Computed values

## PbCdSnTe3 (Imm2), (100) slab, d_slab = 4.4 Å
HSEsol+SOC results
CBM depth below vacuum: 3.64 eV

## CaHI (calcium hydride iodide) (P4/nmm), 2D sheet, 3L
TASK results
CBM depth below vacuum: 1.79 eV

## MgPb2SSe2 (Imm2), (100) surface, 8.1 Å film
r²SCAN results
CBM depth below vacuum: 3.11 eV

## RhNbO4 (P2/c), (001) slab, d_slab = 7.7 Å
HSE results
CBM depth below vacuum: 5.11 eV

## LiBa2AgP2 (P-6m2), (11-20) surface, 11.1 Å film
HSE results
CBM depth below vacuum: 2.36 eV

## BiSbTe3, 2D sheet
r²SCAN results
CBM depth below vacuum: 4.33 eV

## Y2Te3 (Fddd), (001) surface, 12.9 Å film
vdW-DF3-opt2 results
CBM depth below vacuum: 4.13 eV

## scheelite rubidium perrhenate, (001) slab, d_slab = 16.2 Å
HSE results
CBM depth below vacuum: 2.74 eV

## MgZrNi2Bi2 (I-42d), (110) slab, d_slab = 4.4 Å
vdW-DF3-opt2 results
CBM depth below vacuum: 3.93 eV

## CaBiO2Cl (P21/m), (010) slab, d_slab = 4.1 Å
DFT-LDA results
CBM depth below vacuum: 3.45 eV

## ordered PdSe0.5S1.5 (P21), (100) slab, d_slab = 11.5 Å
HSE results
CBM depth below vacuum: 4.33 eV

## RbMgSb (P4/nmm), (100) slab, d_slab = 7.3 Å
r2SCAN+D3(BJ) results
CBM depth below vacuum: 2.58 eV

## PbSn2Te3 (Immm), (010) slab, d_slab = 6.3 Å
r²SCAN results
CBM depth below vacuum: 3.21 eV

## CdZn2SeTe2 (I-4m2), (100) slab, d_slab = 6.4 Å
r2SCAN+D4 results
CBM depth below vacuum: 3.69 eV

## ordered In0.4Al0.6P0.6As0.4 (Cm), (010) slab, d_slab = 6.1 Å
r²SCAN results
CBM depth below vacuum: 4.79 eV

## ZrPbO4 (I41md), (110) slab, d_slab = 7.4 Å
TASK results
CBM depth below vacuum: 5.60 eV

## Cs3VO2S2 (Imm2), (100) slab, d_slab = 6.5 Å
GGA-PBEsol results
CBM depth below vacuum: 1.39 eV

## SrInBF6 (P1), 2D sheet, layer count 1
vdW-DF results
remark: doubtful
CBM depth below vacuum: 3.60 eV

## Cs2IrFCl5 (I4mm), (100) slab, d_slab = 10.7 Å
r²SCAN results
remark: doubtful: the smearing may have much effect on the result
CBM depth below vacuum: 5.98 eV

## In3GaNAs3 (Cm), (010) surface, 10.1 Å film
HSE12s results
CBM depth below vacuum: 4.42 eV

## InNiO3 (R3c), (11-20) slab, d_slab = 5.2 Å
HISS results
CBM depth below vacuum: 5.91 eV

## BeZnTe2 (Cm), (010) slab, d_slab = 10.3 Å
SCAN+rVV10 results
CBM depth below vacuum: 3.41 eV

## Ca3Ag2F8 (P2/m), (100) slab, d_slab = 13.3 Å
DFT-LDA results
CBM depth below vacuum: 4.21 eV

## Be2CdSe3 (Fdd2), (010) slab, d_slab = 17.4 Å
r²SCAN results
CBM depth below vacuum: 3.09 eV